{"compound": "6R-CaSi₂", "measured": "formation enthalpy = -151.04 kJ/mol, or -0.52181 eV/atom", "method": "r²SCAN", "E_form [eV atom⁻¹]": -0.43}
{"compound": "tetragonal Sm₂BiO₂", "space_group": "No. 139", "method": "r²SCAN", "E_form [eV atom⁻¹]": -2.89}